Compound  Symmetry  Case  Theory  Remark  Phonon thermal conductivity at 200 K [W/(m K)]  Phonon thermal conductivity at 400 K [W/(m K)]  Phonon thermal conductivity at 600 K [W/(m K)]
zinc-blende GeSi  F-43m  Fe on Ge's site, ordered model, charge -1, 1 unpaired electron, no free-carrier scattering, 1e20 defects/cm³  PBEsol (partly with r²SCAN force constants) + T-matrix and Boltzmann transport  the same calculation in r2SCAN missed its lab check on dopants that give free carriers; leaves out scattering by the defect's spin or reorientation; rough, as its electronic state depends on the k-points; the real, disordered material conducts heat much less well  40.0  26.1  20.0
diamond (carbon)  -  Au substitutional, charge state -1, 2 unpaired electrons, free-carrier scattering neglected, defect concentration 1 × 10²⁰ cm⁻³  HSE06 (partly with r²SCAN force constants) + T-matrix and Boltzmann transport  the same calculation in r2SCAN missed its lab check on dopants that give free carriers; leaves out scattering by the defect's spin or reorientation; rough, as its spin state depends on the k-points  276  337  343
zinc-blende silicon carbide  -  Co at the C position, defect charge +1, off-center Co resembling an interstitial next to a vacancy, scattering by free carriers excluded, 1e20 defects per cm³  r²SCAN + T-matrix and Boltzmann transport  this method missed its lab check on dopants that give free carriers; the defect's scattering is probably a little low; may not be converged in the phonon mesh  212  140  107
diamond-cubic Ge  Fd-3m  Ru on Ge's site, neutral, 1e20 defects/cm³  PBEsol (partly with r²SCAN force constants) + T-matrix and Boltzmann transport  the same calculation in r2SCAN missed its lab check; from a small supercell, whose images affect the defect strongly; the host's gap nearly or wholly closes in this functional; sensitive to a small gap between the defect's levels  56.5  28.9  19.0
GaAs (gallium(III) arsenide)  -  Mn at the Ga position, charge state -1, 5 unpaired electrons, free-carrier scattering neglected, defect concentration 1 × 10²⁰ cm⁻³  PBEsol (partly with r²SCAN force constants) + T-matrix and Boltzmann transport  the same calculation in r2SCAN missed its lab check on dopants that give free carriers; the defect's scattering is probably a little low; leaves out scattering by the defect's spin or reorientation  37.3  19.5  13.1
ZnInGaO4 (indium gallium zinc oxide)  R3m  vanadium at the In position, ordered cell, q = +2, no phonon-electron scattering, n_def = 1e20 cm⁻³, isotropic average  HSE06 (partly with r²SCAN force constants) + T-matrix and Boltzmann transport  the same calculation in r2SCAN missed its lab check on dopants that give free carriers; the defect's scattering is probably a little low; the change in the bonds probably reaches beyond the atoms calculated; the real, disordered material conducts heat much less well  28.5  13.8  9.29
alpha-aluminum oxide  R-3c  Ge at the Al position, orientationally averaged, 1×10²⁰ cm⁻³ defects in the -3 charge state, Ge displaced from the lattice site on relaxation, without phonon–carrier scattering  PBEsol (partly with r²SCAN force constants) + T-matrix and Boltzmann transport  the same calculation in r2SCAN missed its lab check on dopants that give free carriers; the defect's scattering is probably a little low; may not be converged in the phonon mesh  30.3  16.6  12.1
GaN (gallium(III) nitride)  -  Au at the Ga position, 1 × 10^20 defects per cm^3, each with charge +1 and 3 unpaired electrons, no scattering by free carriers, mean over crystal directions  HSE06 (partly with r²SCAN force constants) + T-matrix and Boltzmann transport  the same calculation in r2SCAN missed its lab check on dopants that give free carriers; the defect's scattering is probably a little low; leaves out scattering by the defect's spin or reorientation; from a small supercell, whose images affect the defect strongly  120  72.4  54.1
AlN (aluminum nitride)  -  Na at the Al position, charge state -2, free-carrier scattering neglected, defect concentration 1 × 10²⁰ cm⁻³, directionally averaged  PBEsol (partly with r²SCAN force constants) + T-matrix and Boltzmann transport  the same calculation in r2SCAN missed its lab check on dopants that give free carriers; the defect's scattering is probably a little low  244  121  83.3
c-indium(III) oxide  -  Al at the In position, 1 × 10²⁰ cm⁻³ defects in the +2 charge state on S6 indium sites, excluding phonon scattering by free carriers  PBEsol (partly with r²SCAN force constants) + T-matrix and Boltzmann transport  the same calculation in r2SCAN missed its lab check on dopants that give free carriers; the defect's scattering is probably a little low; rough, as an atom is too loosely held to be harmonic  13.2  7.14  5.14
c-boron nitride  -  Cu in an interstitial position, q = -1, defect density 1×10²⁰ cm⁻³, without phonon-carrier scattering  HSE06 (partly with r²SCAN force constants) + T-matrix and Boltzmann transport  the same calculation in r2SCAN missed its lab check on dopants that give free carriers; the defect's scattering is probably a little low; from a small supercell, whose images affect the defect strongly  401  233  209
corundum-type gallium(III) oxide  -  Na at the Ga position, charge state -2, free-carrier scattering neglected, defect concentration 1 × 10²⁰ cm⁻³, directionally averaged  PBEsol (partly with r²SCAN force constants) + T-matrix and Boltzmann transport  the same calculation in r2SCAN missed its lab check on dopants that give free carriers; the defect's scattering is probably a little low  23.3  10.4  6.84
zinc-blende aluminium phosphide  -  H at the P position, off-centre H configuration, q = +2, n_def = 1 × 10^20 cm^-3, phonon–electron scattering omitted  PBEsol (partly with r²SCAN force constants) + T-matrix and Boltzmann transport  the same calculation in r2SCAN missed its lab check on dopants that give free carriers; the defect's scattering is probably a little low  45.4  26.6  19.4
β-silicon nitride  P6_3/m  P at the N position, neutral phosphorus relaxed away from the 6h nitrogen position, 1×10²⁰ defects per cm³, mean over crystal directions  r²SCAN + T-matrix and Boltzmann transport  this method missed its lab check; may not be converged in the phonon mesh; this method makes the pure crystal's conductivity far too high  155  80.1  55.6
m-zirconium dioxide  -  H at the O position, O site with CN = 3, q = +1, defect conc. 1E20/cm3, excl. free-carrier scattering, direction-averaged  r²SCAN + T-matrix and Boltzmann transport  this method missed its lab check on dopants that give free carriers; the defect's scattering is probably a little low; the host's anharmonic force constants fit less well than usual  15.7  7.64  5.30
zinc-blende InAs  F-43m  Cl on As's site, charge +2, no free-carrier scattering, 1e20 defects/cm³  HSE06 (partly with r²SCAN force constants) + T-matrix and Boltzmann transport  the same calculation in r2SCAN missed its lab check on dopants that give free carriers; the defect's scattering is probably a little low  14.1  8.44  6.08
wurtzite beryllia  P6_3mc  N at the O position, neutral spin-1/2 defects at 1×10²⁰ cm⁻³, direction-averaged  PBEsol (partly with r²SCAN force constants) + T-matrix and Boltzmann transport  the same calculation in r2SCAN missed its lab check; leaves out scattering by the defect's spin or reorientation  252  152  105
GaSb (gallium antimonide)  -  Si at the Sb position, q = -1, defect density 1×10²⁰ cm⁻³, without phonon-carrier scattering  r²SCAN + T-matrix and Boltzmann transport  this method missed its lab check on dopants that give free carriers; the defect's scattering is probably a little low  37.9  20.1  13.1
Si (silicon)  -  Sc substitutional, off-centre Sc configuration, q = +1, n_def = 1 × 10^20 cm^-3, phonon–electron scattering omitted  HSE06 (partly with r²SCAN force constants) + T-matrix and Boltzmann transport  the same calculation in r2SCAN missed its lab check on dopants that give free carriers; rough, as its electronic state depends on the k-points; rough, as it relaxed to another structure than r2SCAN's; that move may be an artifact of one k-point; rough, as its distortion may be an artifact of one k-point  71.8  43.5  32.8
InP (indium(III) phosphide)  -  Nb at the In position, q = +2, defect density 1×10²⁰ cm⁻³, without phonon-carrier scattering  PBEsol (partly with r²SCAN force constants) + T-matrix and Boltzmann transport  the same calculation in r2SCAN missed its lab check on dopants that give free carriers; the defect's scattering is probably a little low; from a small supercell, whose images affect the defect strongly  27.4  15.7  11.0
cubic BAs  F-43m  Ge on As's site, charge -1, no free-carrier scattering, 1e20 defects/cm³  PBEsol (partly with r²SCAN force constants) + T-matrix and Boltzmann transport  the same calculation in r2SCAN missed its lab check on dopants that give free carriers; the change in the bonds probably reaches beyond the atoms calculated  1090  565  329
zinc-blende BP  F-43m  F on P's site, neutral, F relaxed off the site, 1e20 defects/cm³  r²SCAN + T-matrix and Boltzmann transport  this method missed its lab check  222  109  80.3
ZnO (zinc(II) oxide)  -  In at the Zn position, charge state +1, free-carrier scattering neglected, defect concentration 1 × 10²⁰ cm⁻³, directionally averaged  PBEsol (partly with r²SCAN force constants) + T-matrix and Boltzmann transport  the same calculation in r2SCAN missed its lab check on dopants that give free carriers; the defect's scattering is probably a little low  55.0  26.2  16.5